First-principles data

AlHg$_{2}$RbTe$_{4}$ [I222] by HSE06 => a-axis length 7.203 Å, cell parameter along the b axis 8.945 Å, lattice constant c 9.669 Å, crystallographic density D$_{x}$ 5.459 g/cm³, mean distance to the closest neighbouring atom 2.797 Å, average distance between Al and its 4 nearest neighbours 2.633 Å